Simulation summary

With r2SCAN+rVV10, we obtain for the reaction O-H* + ZnEt2 → O-ZnEt* + C2H6 (first ligand exchange) on hydroxylated bixbyite Y2O3(111), with 3.1 bridging OH per nm² (1.94 nm² cell) a d(H–C) at the TS (bond formed) of 1.38 angstrom, a d(Zn–O) at the TS (bond formed) of 2.93 angstrom, a d(O–H) at the TS (bond cleaved) of 1.30 angstrom, a d(Zn–C) at the TS (bond cleaved) of 2.18 angstrom and a ν_i(TS), lower bound of 1235 cm^-1.
With LAK on r2SCAN geometries, we obtain for an O atom (bonded to 1 In and 3 Zn at 1.96 to 2.11 Å) in amorphous In-Zn oxide (In:Zn = 1:2) (defect-free, quenched sample 4) (remark: such values missed their lab check; a learned potential made the glass) a ¹⁷O quadrupolar coupling constant C_Q of 1.95 MHz.
Calculations on cleavage through a sheet of Hf on Co sites in the (111) plane of CoSi2 in Fm-3m (fluorite-type structure, 2.05 Hf per nm² or 1 per 4 primitive cells of the plane, neutral cell, cut between atomic planes 1.53 Å apart, with Si outermost on both sides) with r²SCAN yield a traction at a rigid opening displacement of 0.25 Å of 24.7 GPa, a traction at a rigid opening displacement of 0.45 Å of 28.7 GPa, a traction at a rigid opening displacement of 0.65 Å of 26.1 GPa, a traction at a rigid opening displacement of 0.9 Å of 19.9 GPa, a traction at a rigid opening displacement of 1.4 Å of 7.95 GPa and a traction at a rigid opening displacement of 2.2 Å of 2.10 GPa.
With HSE06 ΔSCF on r2SCAN+rVV10 geometries, we obtain for an O atom (bonded to 2 H, and to Hf of the surface; donating an H bond to F) of intact adsorbed H2O on monoclinic HfO2(-111) fluorinated to 18.3 F atoms/nm² (coverage 0.76 × 10¹⁴ cm⁻²) (remark: its lab check passed, but had no case like this; the surface is metastable, as it has a lower form; a bond of the surface opens) an O 1s BE (vs. E_vac of the adsorbate-free surface, one-point calibration to experiment) of 540.93 eV and an O 1s binding energy shift relative to the substrate peak of 2.99 eV.
Calculations on a single Zr adatom on clean InP(110) with r2SCAN+rVV10 (remark: this method missed its lab check on metal adatoms; one such structure, met by chance) yield an adsorption energy vs. the gas-phase atom in the incorporated or restructured geometry of -5.400 eV.
With HISS, we obtain for an O vacancy with added H and OH near the interface of SiO2 on the polar faces of 4H-SiC (0.7 Å inside the amorphous SiO2 layer from interface 2, which it forms with the C face ((000-1)) of 4H-SiC) (remark: one site in one model; shallow levels aren't counted; a lower structure may be missing; its depth differs with its charge) a thermodynamically stable charge state over the entire 4H-SiC band gap of 0.00 e.
Calculations on rocksalt-structured Al0.75Sc0.25N with 4.17% of its cation sites taken by Mg and 4.17% by Zr (fully relaxed, single Al32Sc12Zr2Mg2N48 SQS) with GGA-PBEsol (remark: not checked against measurements) yield an a of 4.211 angstrom.
With HISS + one-dimensional multiphonon theory with HSE06 coupling, we obtain for C on Si's site next to Mg on Si's site in 4H-SiC in P63mc (on the hexagonal site of Si and the quasi-cubic site of Si, net spin 2 μB at charge 0 and 1 μB at charge -1, in a metastable form at charge -1) (remark: the spin is unsure; from an extrapolated curve; near or past the s-wave limit, so it only shows fast capture; such values missed their lab check badly, and real capture can be far faster) a direct multiphonon hole capture cross-section at 300 K, charge state -1 of 1.9e-14 cm².